Relaxed structures from a DFT study of Mg on Al's site next to Sr on La's site in LaAlO3 (R-3c)

They can include metastable forms and reference structures, such as a clean host or a free molecule. Learned potentials proposed many of the starting structures, and made any amorphous part.

A periodic cell (Al31La31MgO96Sr, charge -2), relaxed in r2SCAN:
160
Lattice="0 0 -13.1111 0 -12.3986 4.3704 -10.7375 6.1993 4.3704" pbc="T T T"
Al -0.002 -0.003 -13.105
La -0.007 -3.08 -12.004
La -2.663 1.537 -12
Al -2.676 -1.549 -10.923
O -0.167 -4.668 -9.822
La -2.681 -4.63 -9.836
O -1.29 -2.237 -9.837
La -5.362 0 -9.833
O -2.862 0 -9.833
Al -5.369 -3.096 -8.736
Al -0.006 -3.094 -8.745
Al -2.68 1.548 -8.742
O -1.438 -8.663 -7.656
La -2.667 -1.544 -7.665
O -4.132 0.923 -7.659
O -7.88 3.089 -7.652
O -9.463 5.255 -7.703
O -2.516 -6.199 -7.65
La -0.002 -6.195 -7.648
O -4.109 -4.018 -7.645
O -6.791 -3.731 -7.641
O -1.428 -3.742 -7.643
O -5.193 -1.554 -7.636
O -6.806 0.619 -7.643
O -1.475 0.642 -7.598
Al -0.02 -9.294 -6.565
Al -2.685 -4.65 -6.554
Al -8.054 -4.65 -6.553
Al -5.367 -0.005 -6.556
Al -8.062 4.635 -6.567
Al -0.02 -0.006 -6.549
O -1.302 -10.163 -5.461
O -3.957 -9.934 -5.463
O -5.528 -7.753 -5.469
La -2.681 -7.765 -5.461
La -8.056 -7.742 -5.457
O -0.185 -7.712 -5.485
O -3.941 -5.576 -5.472
O -6.626 -5.288 -5.472
O -1.261 -5.265 -5.456
La -10.733 -3.108 -5.455
O -8.213 -3.1 -5.465
La -5.376 -3.105 -5.462
O -2.859 -3.101 -5.462
O -6.621 -0.923 -5.459
O -9.299 -0.629 -5.485
O -3.936 -0.627 -5.468
O -5.529 1.537 -5.458
La -2.685 1.55 -5.468
La -8.053 1.55 -5.461
O -9.313 3.687 -5.474
O -1.258 -0.932 -5.449
Al -5.366 -6.201 -4.377
Al -0.004 -6.197 -4.371
Al -8.056 -1.552 -4.373
Al -2.687 -1.551 -4.372
Al -5.368 3.094 -4.368
La -5.367 -9.294 -3.276
O -2.536 -9.295 -3.272
O -4.109 -7.116 -3.277
O -6.78 -6.849 -3.304
O -1.433 -6.827 -3.28
La -2.686 -4.655 -3.278
O -10.591 -4.631 -3.318
O -5.185 -4.644 -3.308
O -6.803 -2.464 -3.28
O -1.437 -2.478 -3.273
O -9.502 -2.157 -3.314
O -4.12 -2.169 -3.29
O -7.889 0.004 -3.283
La -5.375 -0.001 -3.275
O -2.518 0 -3.279
O -9.484 2.174 -3.273
O -4.116 2.168 -3.273
O -6.801 2.472 -3.282
La -8.075 -4.669 -3.219
O -10.59 4.619 -3.248
Al -2.687 -7.75 -2.184
Al -5.354 -3.094 -2.198
Al -0.001 -3.101 -2.183
Al -8.053 1.555 -2.187
Al -2.686 1.55 -2.182
O -3.939 -8.673 -1.086
O -6.612 -8.414 -1.107
O -1.262 -8.383 -1.094
O -8.161 -6.278 -1.143
Sr -10.722 -6.191 -1.083
La -5.414 -6.188 -1.081
O -2.845 -6.202 -1.091
La -0.007 -6.206 -1.096
O -6.545 -3.994 -1.131
O -1.243 -4.025 -1.082
O -9.355 -3.653 -1.148
O -3.905 -3.722 -1.118
La -8.059 -1.576 -1.081
O -5.525 -1.534 -1.093
La -2.681 -1.545 -1.084
O -0.171 -1.547 -1.11
O -9.307 0.636 -1.086
O -3.938 0.632 -1.089
O -6.62 0.926 -1.099
La -10.731 3.105 -1.102
O -8.214 3.096 -1.088
La -5.371 3.098 -1.093
O -0.193 -10.862 -1.043
Al -0.006 -9.3 0.003
Mg -8.065 -4.656 -0.003
Al -2.683 -4.649 -0.003
Al -5.365 0.008 0.003
Al -8.052 4.646 0.002
O -1.434 -9.914 1.106
O -5.183 -7.772 1.105
La -8.074 -7.706 1.057
La -2.685 -7.745 1.09
O -1.429 -5.567 1.099
O -4.102 -5.28 1.088
La -10.721 -3.14 1.063
La -5.394 -3.111 1.08
O -2.529 -3.102 1.086
O -7.86 -3.019 1.138
O -9.492 -0.911 1.095
O -4.117 -0.918 1.099
O -1.444 -0.652 1.057
O -6.791 -0.589 1.106
O -10.576 1.549 1.098
La -8.06 1.554 1.091
O -5.191 1.561 1.085
O -6.803 3.722 1.105
O -9.483 4.011 1.091
O -6.742 -5.619 1.155
O -9.533 -5.284 1.187
Al -5.356 -6.21 2.199
Al 0 -6.199 2.184
Al -8.055 -1.533 2.196
Al -5.369 3.098 2.184
La -8.06 -4.655 3.235
O -1.261 -11.484 3.266
O -2.858 -9.299 3.28
O -6.606 -7.134 3.315
O -1.254 -7.127 3.276
O -9.313 -6.845 3.295
O -3.932 -6.826 3.276
O -5.525 -4.644 3.292
O -9.321 -2.47 3.287
O -3.953 -2.462 3.279
O -6.628 -2.156 3.309
O -8.236 0.003 3.283
O -6.628 2.171 3.279
O -9.306 2.475 3.274
Al -2.685 -7.748 4.369
Al -8.059 1.549 4.371
O -4.117 -8.371 5.46
La -10.733 -6.198 5.464
O -7.892 -6.201 5.467
La -5.373 -6.195 5.463
O -9.48 -4.009 5.472
La -8.057 -1.56 5.463
O -10.576 -1.542 5.455
O -9.49 0.93 5.459
O -9.316 -5.565 7.64
